{"formula": "beryllium-doped Hf0.5Zr0.5O2 in the polar Pca2_1 phase, Be on 3.12% of cation sites with compensating V_O on 1.56% of O sites", "case": "(001) layer strained biaxially by 0%, random alloy modelled by a single Zr16Hf15BeO63 SQS, no domain walls, long axis as 1 and polarization direction as 3, fluorite taken as the nonpolar reference", "xc": "r²SCAN", "remark": "not checked against measurements", "piezoelectric modulus e33 [C/m2]": -1.21, "piezoelectric modulus e31 [C/m2]": -1.59, "piezoelectric modulus e32 [C/m2]": -1.52, "piezoelectric modulus e15 [C/m2]": -0.24, "piezoelectric modulus e24 [C/m2]": 0.67}
{"formula": "the reaction Ir(PF3)2* → Ir(PF3)* + PF3* on Ir(111)", "xc": "optB88-vdW//rev-vdW-DF2", "remark": "the same calculation in rev-vdW-DF2 missed its lab check; the saddle has no imaginary mode on a rigid slab", "ETS − EIS, with the adsorbed reactant as initial state [eV]": 0.49}